compound & symmetry & case & method & remark & result \\
\hline
WCu3 & Fm-3m & -1.2% biaxial strain in the (001) plane & DFT-r2SCAN & - & ⟨vF⟩ 3.632 10⁵ m/s; E(ε) − E(0) 0.192 meV per atom; ⟨σ∥⟩ (tension positive) -0.243 GPa \\
TiIr & Pm-3m & - & DFT-PBEsol & doubtful & ⟨vF⟩ 2.955 10⁵ m/s \\